At the transition-state theory on r2SCAN+rVV10 level, the reaction Ru(EtCp)2 → C14H17Ru* + H* (by C-H scission; Ru(EtCp)2 = bis(ethylcyclopentadienyl)ruthenium) at a full inhibitor layer of hexafluoroacetylacetone (enol) (bound by Hhfac → C5HO2F6* + ½ H2; 2.5 per nm²), less one molecule per cell, on bare Ru(0001) (1.57 nm² cell, gas at 10 Pa) (remark: not checked against measurements; assumes that the H is carried off; with estimated vibrations) shows a log₁₀ of the net reaction rate per surface site (s⁻¹) at 150 °C, side reactions ignored of 4.2, a log₁₀ of the net reaction rate per surface site (s⁻¹) at 250 °C, side reactions ignored of 4.1 and a log₁₀ of the net reaction rate per surface site (s⁻¹) at 350 °C, side reactions ignored of 4.1. At the transition-state theory on HSE06-D3(BJ)//r2SCAN+rVV10 level, the reaction N-H* + MoCl5 → N-MoCl4* + HCl at a full inhibitor layer of butanoic acid (bound by nPrCOOH + NH2* → C4H7O2* + NH3; 4.3 per nm²), less one molecule per cell, on amorphous Si3N4 with 4.3×10¹⁴ cm⁻² NH2 and 4.3×10¹⁴ cm⁻² NH (1.16 nm² cell, gas at 10 Pa) (remark: not checked against measurements; from a constrained structure, not a true saddle; its edge-sharing tetrahedra may be unusually reactive; one patch of a glass that a learned potential made; the separated products may be too high; the slab has a lower form; the true top may be higher; with estimated vibrations) shows a log₁₀ of the net reaction rate per surface site (s⁻¹) at 250 °C, side reactions ignored of -4.4, a log₁₀ of the net reaction rate per surface site (s⁻¹) at 400 °C, side reactions ignored of -3.8 and a log₁₀ of the net reaction rate per surface site (s⁻¹) at 550 °C, side reactions ignored of -3.5. According to transition-state theory on optB88-vdW//r2SCAN+rVV10, the reaction C3H9Si* + H2O → C3H10OSi + H* at a full inhibitor layer of (dimethylamino)trimethylsilane (bound by SiMe3(NMe2) + H* → SiC3H9* + C2H7N; 0.7 per nm²) on methylated amorphous SiO2 (a model of SiOCH), with 2.8 Si-CH3 and 1.4 OH per nm² (1.45 nm² cell, gas at 10 Pa) (remark: r2SCAN+rVV10 missed its lab check on layers' densities and losses; one patch of a glass that a learned potential made; the slab may have a lower form) has a log₁₀ of the net reaction rate per surface site (s⁻¹) at 150 °C, side reactions ignored of -13.2, a log₁₀ of the net reaction rate per surface site (s⁻¹) at 250 °C, side reactions ignored of -10.7, a log₁₀ of the net reaction rate per surface site (s⁻¹) at 350 °C, side reactions ignored of -9.0 and a log₁₀ of the net reaction rate per surface site (s⁻¹) at 450 °C, side reactions ignored of -7.8. According to transition-state theory on rev-vdW-DF2//r2SCAN+rVV10, the reaction Mo(PhEt)2 → C16H19Mo* + H* (by C-H scission; Mo(PhEt)2 = bis(ethylbenzene)molybdenum) at a full inhibitor layer of 3-hexyne (bound by hexyne → C6H9* + ½ H2; 3.4 per nm²) on clean W(110) surface (1.48 nm² cell, gas at 10 Pa) (remark: not checked against measurements; a structure isn't fully relaxed; assumes that the H is carried off; with estimated vibrations) has a log₁₀ of the net reaction rate per surface site (s⁻¹) at 150 °C, side reactions ignored of -15.2, a log₁₀ of the net reaction rate per surface site (s⁻¹) at 250 °C, side reactions ignored of -12.9 and a log₁₀ of the net reaction rate per surface site (s⁻¹) at 350 °C, side reactions ignored of -11.3. According to transition-state theory on optB88-vdW//r2SCAN+rVV10, the reaction RuO4 → RuO4* (between the inhibitors) at a full inhibitor layer of trichloro(propyl)silane (bound by Si(nPr)Cl3 → SiC3H7Cl2* + Cl*; 2.0 per nm²) on bare Cu(111) (1.48 nm² cell, gas at 10 Pa) (remark: not checked against measurements; from a constrained structure, not a true saddle; the inhibitors move aside, over an unknown barrier; the top may be a constrained point on the way into the layer; with estimated vibrations) has a log₁₀ of the net reaction rate per surface site (s⁻¹) at 150 °C, side reactions ignored of 3.8, a log₁₀ of the net reaction rate per surface site (s⁻¹) at 250 °C, side reactions ignored of 3.3 and a log₁₀ of the net reaction rate per surface site (s⁻¹) at 350 °C, side reactions ignored of 2.9. According to transition-state theory on rev-vdW-DF2//r2SCAN+rVV10, the reaction SiMe3(NMe2) → SiMe3* + NMe2* (SiMe3(NMe2) = (dimethylamino)trimethylsilane) on OH-terminated a-MoO3 (4.1 OH/nm²) as a model for molybdenum native oxide (1.46 nm² cell, gas at 10 Pa) (remark: this method missed its lab check on sticking probabilities; a lower, reacted state exists; an electron probably moves on adsorption; one patch of a glass that a learned potential made; the adsorbed molecule is an ion; the product can fall back, so it assumes a further step that takes 1 s; with estimated vibrations) has a log₁₀ of the net reaction rate per surface site (s⁻¹) at 150 °C, side reactions ignored of -7.8, a log₁₀ of the net reaction rate per surface site (s⁻¹) at 250 °C, side reactions ignored of -6.9, a log₁₀ of the net reaction rate per surface site (s⁻¹) at 350 °C, side reactions ignored of -6.9 and a log₁₀ of the net reaction rate per surface site (s⁻¹) at 450 °C, side reactions ignored of -8.1. According to transition-state theory on HSE06-D3(BJ)//r2SCAN+rVV10, the reaction WCl5 → WCl4* + Cl* on amorphous Al2O3 surface with an OH density of 7.2 nm⁻² (1.11 nm² cell, gas at 10 Pa) (remark: r2SCAN+rVV10 missed its lab check on sticking probabilities; a higher saddle may lie on the way; an unconfirmed saddle; includes a surface proton's move; one patch of a glass that a learned potential made; other bonds change too; the adsorbed molecule has a nearly broken bond; the product can fall back, so it assumes a further step that takes 1 s; the product is barely a minimum; the slab has a lower form; with estimated vibrations) has a log₁₀ of the net reaction rate per surface site (s⁻¹) at 150 °C, side reactions ignored of -4.0, a log₁₀ of the net reaction rate per surface site (s⁻¹) at 250 °C, side reactions ignored of -3.1, a log₁₀ of the net reaction rate per surface site (s⁻¹) at 350 °C, side reactions ignored of -2.5 and a log₁₀ of the net reaction rate per surface site (s⁻¹) at 450 °C, side reactions ignored of -2.1. According to transition-state theory on HSE06-D3(BJ)//r2SCAN+rVV10, the reaction O-H* + Hf(MeCp)2Me2 → O-Hf(MeCp)2Me* + CH4 (Hf(MeCp)2Me2 = dimethylbis(methylcyclopentadienyl)hafnium) at a full inhibitor layer of butanethiol (bound by BuSH + OH* → C4H9S* + H2O; 3.3 per nm²) on amorphous HfO2 surface with an OH density of 6.7 nm⁻² (1.19 nm² cell, gas at 10 Pa) (remark: not checked against measurements; a surface atom is drawn up, over an unknown barrier; an unconfirmed saddle; one patch of a glass that a learned potential made; with estimated vibrations) has a log₁₀ of the net reaction rate per surface site (s⁻¹) at 150 °C, side reactions ignored of -19.7, a log₁₀ of the net reaction rate per surface site (s⁻¹) at 250 °C, side reactions ignored of -16.6 and a log₁₀ of the net reaction rate per surface site (s⁻¹) at 350 °C, side reactions ignored of -14.4. At the transition-state theory on rev-vdW-DF2//r2SCAN+rVV10 level, the reaction Ru(EtCp)2 → C14H17Ru* + H* (by C-H scission; Ru(EtCp)2 = bis(ethylcyclopentadienyl)ruthenium) at a full inhibitor layer of aniline (bound by aniline → C6H6N* + ½ H2; 2.6 per nm²), less one molecule per cell, on clean Mo(110) surface (1.54 nm² cell, gas at 10 Pa) (remark: not checked against measurements; with estimated vibrations) shows a log₁₀ of the net reaction rate per surface site (s⁻¹) at 150 °C, side reactions ignored of 4.2, a log₁₀ of the net reaction rate per surface site (s⁻¹) at 250 °C, side reactions ignored of 4.1 and a log₁₀ of the net reaction rate per surface site (s⁻¹) at 350 °C, side reactions ignored of 4.1. According to transition-state theory on rev-vdW-DF2//r2SCAN+rVV10, the reaction O-H* + Ru(EtCp)2 → O-Ru(EtCp)* + EtCpH (Ru(EtCp)2 = bis(ethylcyclopentadienyl)ruthenium) at a full inhibitor layer of butanethiol (bound by BuSH + OH* → C4H9S* + H2O; 3.1 per nm²), less one molecule per cell, on amorphous Ta2O5 with 4.7 OH per nm² (1.27 nm² cell, gas at 10 Pa) (remark: not checked against measurements; no saddle was found; one patch of a glass that a learned potential made; the products lie above the transition state; the slab has a lower form; with estimated vibrations) has a log₁₀ of the net reaction rate per surface site (s⁻¹) at 150 °C, side reactions ignored of -8.2, a log₁₀ of the net reaction rate per surface site (s⁻¹) at 250 °C, side reactions ignored of -5.7 and a log₁₀ of the net reaction rate per surface site (s⁻¹) at 350 °C, side reactions ignored of -4.1. According to transition-state theory on optB88-vdW//r2SCAN+rVV10, the reaction MoCl5 → MoCl4* + Cl* on bare Rh(111) (0.99 nm² cell, gas at 10 Pa) (remark: r2SCAN+rVV10 missed its lab check on sticking probabilities; its electronic state is in doubt; r2SCAN+rVV10's magnetism here may be an artefact; the product can fall back, so it assumes a further step that takes 1 s) has a log₁₀ of the net reaction rate per surface site (s⁻¹) at 150 °C, side reactions ignored of 3.1, a log₁₀ of the net reaction rate per surface site (s⁻¹) at 250 °C, side reactions ignored of 2.6, a log₁₀ of the net reaction rate per surface site (s⁻¹) at 350 °C, side reactions ignored of 2.2 and a log₁₀ of the net reaction rate per surface site (s⁻¹) at 450 °C, side reactions ignored of 1.9. According to transition-state theory on r2SCAN+rVV10, the reaction Si-H* + Ru(PhEt)(Et-chd) → Si-Ru(PhEt)(Et-chd·H)* (Ru(PhEt)(Et-chd) = (1-ethyl-1,4-cyclohexadiene)(ethylbenzene)ruthenium) on Si(100)-2×1:H, with a single H on every dimer atom (1.18 nm² cell, gas at 10 Pa) (remark: this method missed its lab check on sticking probabilities; a lower path may exist; crowded by its periodic images; the product can fall back, so it assumes a further step that takes 1 s; with estimated vibrations) has a log₁₀ of the net reaction rate per surface site (s⁻¹) at 150 °C, side reactions ignored of -14.2, a log₁₀ of the net reaction rate per surface site (s⁻¹) at 250 °C, side reactions ignored of -12.3, a log₁₀ of the net reaction rate per surface site (s⁻¹) at 350 °C, side reactions ignored of -11.1 and a log₁₀ of the net reaction rate per surface site (s⁻¹) at 450 °C, side reactions ignored of -11.5. At the transition-state theory on r2SCAN+rVV10 level, the reaction [CH3O]* + Ru(EtCp)(dmpd) → dmpd* + [CH3O]Ru(EtCp) (Ru(EtCp)(dmpd) = (2,4-dimethylpentadienyl)(ethylcyclopentadienyl)ruthenium) at a full inhibitor layer of trimethoxy(propyl)silane (bound by Si(nPr)(OMe)3 → SiC5H13O2* + CH3O*; 1.7 per nm²) on TiN (100), bare (1.78 nm² cell, gas at 10 Pa) (remark: not checked against measurements; from a constrained structure, not a true saddle; its electronic state is in doubt; the final products' energy is unknown; with estimated vibrations) shows a log₁₀ of the net reaction rate per surface site (s⁻¹) at 150 °C, side reactions ignored of -54.5, a log₁₀ of the net reaction rate per surface site (s⁻¹) at 250 °C, side reactions ignored of -44.4 and a log₁₀ of the net reaction rate per surface site (s⁻¹) at 350 °C, side reactions ignored of -37.5. According to transition-state theory on optB88-vdW//r2SCAN+rVV10, the reaction O-H* + Ru(tmm)(CO)3 → O-Ru(CO)3(tmm·H)* (Ru(tmm)(CO)3 = tricarbonyl(trimethylenemethane)ruthenium) at a full inhibitor layer of acetic acid (bound by AcOH + OH* → C2H3O2* + H2O; 5.7 per nm²), less one molecule per cell, on OH-covered wurtzite CoO(0001) (5.7 bridging OH/nm²) as a model for the native oxide on Co (1.40 nm² cell, gas at 10 Pa) (remark: not checked against measurements; a higher saddle may lie on the way; an unconfirmed saddle; other bonds change too; this method nearly closes the oxide's gap; with estimated vibrations) has a log₁₀ of the net reaction rate per surface site (s⁻¹) at 150 °C, side reactions ignored of -8.8, a log₁₀ of the net reaction rate per surface site (s⁻¹) at 250 °C, side reactions ignored of -7.3 and a log₁₀ of the net reaction rate per surface site (s⁻¹) at 350 °C, side reactions ignored of -6.4. At the transition-state theory on ωB97M-V//r2SCAN+rVV10 level, the reaction O-H* + MoOF4 → O-MoF4(OH)* on hydroxylated monoclinic ZrO2(-111), with 4.5 bridging OH per nm² (1.33 nm² cell, gas at 10 Pa) (remark: r2SCAN+rVV10 missed its lab check on sticking probabilities; includes a rearrangement of the surface; other bonds change too; the product can fall back, so it assumes a further step that takes 1 s; with estimated vibrations) shows a log₁₀ of the net reaction rate per surface site (s⁻¹) at 150 °C, side reactions ignored of -8.0, a log₁₀ of the net reaction rate per surface site (s⁻¹) at 250 °C, side reactions ignored of -4.2, a log₁₀ of the net reaction rate per surface site (s⁻¹) at 350 °C, side reactions ignored of -3.1 and a log₁₀ of the net reaction rate per surface site (s⁻¹) at 450 °C, side reactions ignored of -2.7. According to transition-state theory on optB88-vdW//r2SCAN+rVV10, the reaction O-H* + MoCl5 → O-MoCl4* + HCl at a full inhibitor layer of bis(dimethylamino)dimethylsilane (bound by SiMe2(NMe2)2 + H* → SiC4H12N* + C2H7N; 1.4 per nm²), less one molecule per cell, on Cu2O(100) slab with 5.6 bridge-bonded OH per nm² (native Cu oxide model) (1.43 nm² cell, gas at 10 Pa) (remark: not checked against measurements; with estimated vibrations) has a log₁₀ of the net reaction rate per surface site (s⁻¹) at 250 °C, side reactions ignored of 4.1, a log₁₀ of the net reaction rate per surface site (s⁻¹) at 400 °C, side reactions ignored of 4.1 and a log₁₀ of the net reaction rate per surface site (s⁻¹) at 550 °C, side reactions ignored of 4.0.